DFT results

r²SCAN+rVV10 run on a free-standing (01-12) film of 8 cation layers cut from α (corundum, R-3c) Al2O3, indexed on a 4.8 × 4.8 × 13.0 Å cell, with 2 HF taken up on each face per 24 Å² cell (remark: not checked against measurements) finished: surface stress along the cell's 4.75 Å edge (positive if tensile) = 0.68 N/m, surface stress perpendicular to the cell's 4.75 Å edge (positive if tensile) = -0.37 N/m, magnitude of the shear surface stress along the cell's 4.75 Å edge = 0.00 N/m